First-principles data

Compound, Space group, Method, Mean electron effective mass [m_e]
tetragonal TaAlCa2O6, "P4/mmm, No. 123", PBEsol, 0.40
trigonal ZnPb2I6, "P3m1, No. 156", LDA, 0.48